r2SCAN+rVV10 run on tetragonal Na₂BaBiH in P4/mmm finished: Na–H nearest-neighbor distance = 2.51 Å, Ba–H nearest-neighbor distance = 2.70 Å, Ba–Bi nearest-neighbor distance = 3.55 Å
r2SCAN run on orthorhombic V₆Cr₅Si in Immm finished: V–Cr nearest-neighbor distance = 2.50 Å, V–Si nearest-neighbor distance = 2.57 Å
r2SCAN+rVV10 run on KZr4S8 in R-3m finished: Zr–S nearest-neighbor distance = 2.57 Å, K–S nearest-neighbor distance = 3.16 Å
r2SCAN+U run on tetragonal Ca₂La₂CuTi₃O₁₂ in P4/mmm finished: Ti–O nearest-neighbor distance = 1.76 Å, Cu–O nearest-neighbor distance = 1.91 Å, Ca–O nearest-neighbor distance = 2.45 Å, La–O nearest-neighbor distance = 2.54 Å